Calculated properties

orthorhombic BaOSZn in Cmcm was studied in HSEsol, where its calculated direct gap Eg,dir equals 3.677 eV.
Within PBE, an orthorhombic perovskite CaO3Zr(100) slab (8.7 Å slab) is found to have a calculated direct gap Eg,dir of 3.777 eV.